PBEsol+D3 predicts that Ca4H3F5 (space group P-43m) has a v_L (polycrystal) of 6.604 km/s, a transverse wave speed c_T in a polycrystalline solid of 3.731 km/s and a Debye characteristic temperature from elastic data of 525.3 K.

DFT (r2SCAN) gives a (001)-oriented orthorhombic ScAg2Zn surface (space group Cmcm, #63) (6.9 Å film) an electronic density of states near the Fermi level (within about 0.2 eV) of 1.030 states/eV per atom.

hybrid DFT (HSE06) gives Ni substituting for Fe in Zr5Fe2Pd (space group I4/mcm) (1 in 8) an electronic density of states near the Fermi level (within about 0.4 eV) of 0.607 states/eV per atom.

SevenNet-0 (machine-learned potential) gives monoclinic MgY2F8 (space group C2/m, #12) a mean atomic volume of 13 A^3/atom.

PET-OMat-S (machine-learned potential) gives tetragonal Hf8Co4Cu3Rh (space group I4/mmm, #139) an enthalpy of formation of -0.3 eV atom⁻¹.

DFT (r2SCAN) predicts that tetragonal Pt3Au (space group P4/mmm, #123) has a mean atomic volume of 16 A^3/atom.

DFT-PBEsol gives a neutral N vacancy (6-fold site) in Zr3TiNb3N8 (space group R-3m) (30-atom cell) (remark: doubtful: the cells may differ in a second way, such as a distortion that only some of them made, so their differences needn't come from the stated change) an electronic density of states near the Fermi level (within about 0.4 eV) of 0.352 states/eV per atom.

DFT (LDA) predicts that tetragonal ordered YOBr0.5I0.5 (space group P4mm, #99) has a lowest optical phonon frequency at Γ (imaginary shown as negative) of 67.20 cm-1.

DFT-PBEsol predicts that tetragonal Ca2ScPd3 (space group P4/mmm, #123) has an enthalpy of formation of -0.7 eV atom⁻¹.

BEEF-vdW predicts that a neutral V vacancy (7-fold site) in V3O7 (space group Pmmn) (40-atom cell) has a total magnetic moment per cell of 1.001 Bohr magnetons and a maximum site-projected spin moment of 0.827 Bohr magnetons.

r2SCAN+D3(BJ) predicts that a (001)-oriented orthorhombic Ti5In6 surface (space group Immm, #71) (19.8 Å film) has an electronic density of states near the Fermi level (within about 0.2 eV) of 0.846 states/eV per atom.

DFT (LDA) predicts that Ag substituting for Cd (site 2 of 3) in MgCdS2 (space group P3m1) (1 in 9) (remark: doubtful: it includes the strain energy of another functional's geometry) has a substitution energy of 1.9 eV.

DFT-PBEsol predicts that a (10-10)-oriented hexagonal CaCu2Al surface (space group P6_3/mmc, #194) (3.6 Å film) has a surface energy γ of 1.5 J/m2.

SG4 predicts that a neutral S monovacancy (site 1 of 2) in triclinic ordered CdS0.5Se0.5 (space group P-1, #2) (36-atom cell, from the pure elements) (remark: doubtful: it includes the strain energy of another functional's geometry) has an energy of formation of 1.6 eV.

DD-RSH-CAM gives substitutional Cu on the Zn site in orthorhombic Zn2AlNO2 (space group Cmc2_1, #36) (1 in 12) a theoretical E_LUMO − E_HOMO of 4.484 eV, a total magnetic moment per cell of 1 Bohr magnetons and a maximum site-projected spin moment of 0.882 Bohr magnetons.

DFT (r2SCAN) predicts that substitutional Se on the P site in cubic Pa3P4 (space group I-43d, #220) (1 in 16) has a substitution energy of -0.2 eV.